Calculated properties

crystal  symmetry  system  functional  remark  result  lab value
rhombohedral graphite (C)  R-3m  Si substituting for C, 1 in 32  GLLB-SC  doubtful: the k-points may have missed a band edge, or a crossing of bands  calculated largest gap near EF 0.329 eV; calculated HOMO-LUMO gap 0.329 eV  undoped C (diamond, Fd-3m): band gap = 5.4 eV (300 K)
GaF3  R-3c  Cd substituting for Ga, 1 in 8  LAK  -  calculated largest gap near EF 4.938 eV; calculated HOMO-LUMO gap 0.000 eV  undoped GaF3 (R-3c): band gap = 9.8 eV
Cd9TeSe8  Cm  middle pair  DFT (PBE)  -  calculated largest gap near EF 0.508 eV; calculated HOMO-LUMO gap 0.508 eV  -
ZrPtS2Se2  -  I_{S} center (next to 1 Pt and 2 Zr) in a sheet, doped with 8.33% iodine  DFT-LDA  doubtful  calculated largest gap near EF 0.347 eV  -
HfZrSi2O8  I-4m2  Sb_{Si} center (site 2 of 2), doped with 25% antimony  DFT (PBE)  doubtful  calculated largest gap near EF 1.660 eV  -
Li2MgMn3O8  R-3m  vanadium substituting for Mn, 1/6 substitution  DFT (PBE)  doubtful: the moment doesn't fit the electron count, so bands are partly filled on this k-mesh  calculated largest gap near EF 0.756 eV; calculated HOMO-LUMO gap 0.000 eV  -
wurtzite AlP  -  Te_{P} center, 1/18 substitution  revTPSS  -  calculated largest gap near EF 1.982 eV; calculated HOMO-LUMO gap 0.000 eV  undoped AlP (F-43m): band gap = 2.45 eV (300 K, indirect)
Zn3Al2SnO8  Cm  -  PBE0  -  calculated largest gap near EF 4.290 eV; calculated HOMO-LUMO gap 4.290 eV  -